Calculated properties

[B3LYP-D4/C-PCM with no outer waters] [Te(C2HO4)(OH)3] dissolved in water, seesaw, singlet, ligand bound by 1 carboxyl O, protonated at carboxyl O; ligand, in any protonation state: oxalate: max. harmonic vib. freq. = 3715 1/cm
[rev-vdW-DF2 on r2SCAN+rVV10 geometries] Hf2Si2O5N2 in non-crystalline form, reaction Hf-O + NH3 → Hf-NH2 + H-O of one molecule with one Hf-O bond, single site chosen for a low-energy product: bond length 1.96 Å, Hf under attack with 6 O neighbors, departing O with 2 Hf neighbors and a bond angle of 147° (remark: the same calculation in r2SCAN+rVV10 missed its lab check on reaction energies; a learned potential made the glass; other bonds change too; the search is unsure in glasses with a metal; the attacked bond doesn't fully break): ΔrE relative to the infinitely separated molecule and glass, negative if exoergic = -1.41 eV